Simulation summary

DD-PBE0 on HSE06 geometries gives Hf-site Nb next to Hf-site Ca in baddeleyite-type HfO2 (charge -2, spin 1/2, about C1 symmetry, nucleus: Nb with 7 O at 1.95 to 2.27 Å, part of the defect and with the most spin) (remark: transition-metal guests' couplings missed their lab check; the orbital term is left out, and may be large) an anisotropic hyperfine constant b of ⁹³Nb (A∥ = a + 2b) of -101 MHz.